DFT results

GaMe3 adsorbed on hydroxylated wurtzite ZnO(0001), with 5.6 bridging OH per nm², coverage 0.92 per nm², intact; rev-vdW-DF2//r2SCAN+rVV10 (remark: not checked against measurements; the slab has an unscreened polarization field; at best metastable, as a reacted form is lower in r2SCAN+rVV10; a bond of the surface opens); adsorption energy (negative if bound) -1.30 eV
α-Al2O3(0001), hydroxylated, 15.3 bridging OH groups/nm², reaction O-H* + O-SiH2(NEt2)* → (O)2SiH2* + HNEt2 (later ligand exchange; following O-H* + SiH2(NEt2)2 → O-SiH2(NEt2)* + HNEt2; the grafted Si is bonded to one O of the surface), periodic surface cell, 1.37 nm²; transition-state theory on ωB97M-V//r2SCAN+rVV10 (remark: r2SCAN+rVV10 missed its lab check on barriers; a higher saddle may lie on the way); common logarithm of the reaction rate constant over the barrier (s⁻¹) at T = 100 °C 1.1; common logarithm of the reaction rate constant over the barrier (s⁻¹) at T = 200 °C 3.5; common logarithm of the reaction rate constant over the barrier (s⁻¹) at T = 300 °C 5.0; common logarithm of the reaction rate constant over the barrier (s⁻¹) at T = 400 °C 6.0